Simulation summary

We ran PBEsol on vacancy-ordered double perovskite Cs2WCl6 in Fm-3m and found that its density of states within about 0.2 eV of the Fermi level is 1.301 states/eV per atom, its shear modulus (Hill average) is 6.23 GPa, its Young's modulus (Hill average) is 15.95 GPa, its elastic constant C11 is 18.54 GPa, its elastic constant C12 is 8.80 GPa and its elastic constant C44 is 7.35 GPa.